{"compound": "OsPtP₄(100) surface", "space_group": "P2₁, monoclinic", "method": "r2SCAN meta-GGA", "surface energy [J/m²]": 1.2}
{"compound": "Re₂B₃(10-17) surface", "space_group": "R-3m, rhombohedral", "method": "r2SCAN+rVV10", "surface energy [J/m²]": 3.7}